Calculated properties

crystal & space group & method & average volume per atom [Å³ per atom] \\
\hline
monoclinic HgAu$_2$GeSe$_3$S & No. 8 & HSE06+D3 & 24 \\
monoclinic Ba$_2$CdO$_3$ & No. 15 & DFT-r2SCAN & 19 \\